DFT results

[HSE] Si diffusion via Si⁰-Si³⁺-O in SiO2/Si(110) interface model G (entry 7, d(Si-Si) = 2.42 Å, ∠Si-O-Si = 128°) at strain ε = -3.0%: formation energy referenced to the atom in crystalline Si = 3.13 eV, ΔE of the hop = 0.0245 eV, migration barrier Em = 1.68 eV
[HSE] arsenic diffusion hop along Si³⁺-O-Si³⁺ bridge 14 (∠Si-O-Si = 136°) in model A of the SiO2/Si(111) interface strained by -7.0%: formation energy referenced to the atom in crystalline Si = 4.03 eV, migration barrier Em = 0.521 eV